{"compound": "breaking by HF2⁻ in the presence of NH4⁺, in water, of the Si-Si bond of an edge SiF2-Si on a ten-atom silicon cage capped with H (a (100)-face cluster model of silicon)", "system": "with 3 extra water molecules treated explicitly, 1 mol L⁻¹ preassembled etchant, via an associative pathway", "method": "PBE0-D3(BJ)/SMD//B3LYP-D4", "remark": "this method missed its lab check; no saddle was found, so a constrained structure stands in for it", "Gibbs energy of the second transition state relative to the separated reactants (Si-Si breaks, 25 °C) [kJ/mol]": 59.3}
{"compound": "the aqueous oxidation of the Si-Ge bond of SiH(OH)2-GeH3 (a cluster model of SiGe) by H2SO5", "system": "3 further explicit waters, etchant at 1 mol/L, its parts already together, multistep oxidation", "method": "ωB97M-V/C-PCM//B3LYP-D4", "remark": "this method missed its lab check; in ωB97M-V/SMD it lies below a neighboring minimum, so is no barrier from that side", "Gibbs energy of the second transition state relative to the separated reactants (H transfer, 25 °C) [kJ/mol]": 45.4}
{"compound": "the aqueous cleavage of the Si-Si bond of SiH3-SiH3 (a cluster model of silicon) by OH⁻", "system": "2 further explicit waters, etchant at 1 mol/L, associative path", "method": "ωB97M-V/C-PCM//B3LYP-D4", "remark": "this method missed its lab check; in ωB97M-V/SMD it lies below a neighboring minimum, so is no barrier from that side", "Gibbs energy of the second transition state relative to the separated reactants (Si-Si breaks, 25 °C) [kJ/mol]": 14.6}
{"compound": "attack by H2F3⁻(aq) on the SiON model cluster Si(OSiH3)2(NH2)-NHSiH3 with rupture of the Si–N bond", "system": "3 additional explicit water molecules, 1 M etchant, associative mechanism", "method": "ωB97M-V/SMD//B3LYP-D4", "remark": "this method missed its lab check; in ωB97M-V/SMD it lies below a neighboring minimum, so is no barrier from that side", "Gibbs energy of the second transition state relative to the separated reactants (H transfer, 25 °C) [kJ/mol]": -19.1}
{"compound": "attack of the F⁻ ion on Si(SiH3)3–Br (a cluster mimicking halogen-etched silicon) with Si–Br bond cleavage under aqueous conditions", "system": "A-type (associative) path, +1 explicit H2O, 1 M etchant", "method": "PBE0-D3(BJ)/SMD//B3LYP-D4", "remark": "this method missed its lab check; no saddle was found, so a constrained structure stands in for it; with so few waters the separated reactants lie too high, so the etchant seems too reactive", "Gibbs energy of the second transition state relative to the separated reactants (Si-Br breaks, 25 °C) [kJ/mol]": -65.0}
{"compound": "aqueous cleavage of the Ge-O bond in Ge(GeH3)3-OGeH3 (cluster model of germanium's native oxide) by H3PO4", "system": "3 additional explicit water molecules, 1 M etchant, associative mechanism", "method": "r2SCAN-D4/SMD//B3LYP-D4", "remark": "this method missed its lab check; no saddle was found, so a constrained structure stands in for it", "Gibbs energy of the second transition state relative to the separated reactants (Ge-O breaks, 25 °C) [kJ/mol]": 32.1}
{"compound": "reaction in which HF2⁻ cleaves the B–O bond of the borosilicate glass model fragment B(OH)2-OSi(OH)3 in an aqueous medium", "system": "6 additional explicit water molecules, 1 M etchant, associative mechanism", "method": "r2SCAN-D4/SMD//B3LYP-D4", "remark": "this method missed its lab check; in ωB97M-V/SMD it lies below a neighboring minimum, so is no barrier from that side", "Gibbs energy of the second transition state relative to the separated reactants (H transfer, 25 °C) [kJ/mol]": 6.9}
{"compound": "hydrolysis of the Si–F bond in Si(SiH3)3–F (a cluster model of halogen-etched silicon) in aqueous solution", "system": "associative reaction in pure water with 4 more waters included explicitly", "method": "LC-ωPBE-D3(BJ)/SMD//B3LYP-D4", "remark": "this method missed its lab check; in ωB97M-V/SMD it lies below a neighboring minimum, so is no barrier from that side", "Gibbs energy of the second transition state relative to the separated reactants (H transfer, 25 °C) [kJ/mol]": 72.7, "Gibbs energy of the third transition state relative to the separated reactants (Si-F breaks and 3 H transfers, 25 °C) [kJ/mol]": 69.8}